amorphous InGaZnO4 generated with a cooling rate of 270 K/ps, O atom (bonded to 1 In, 2 Ga and 1 Zn at 1.84 to 2.29 Å), quenched structure 1, no defects; LAK on r2SCAN geometries (remark: such values missed their lab check; a learned potential made the glass); C_Q(¹⁷O): -1.82 MHz
amorphous In-Ga-Zn oxide (In:Ga:Zn = 2:2:1), O atom (bonded to 1 In, 1 Ga and 1 Zn; 2.23 Å from the defect) at interstitial H (charge +1; as a hydroxyl; nearest metals Ga at 2.4 Å, In at 2.6 Å, In at 2.7 Å, In at 3.0 Å and Ga at 3.3 Å); LAK on r2SCAN geometries (remark: such values missed their lab check; a learned potential made the glass; includes a lasting rearrangement of the glass); C_Q(¹⁷O): 3.74 MHz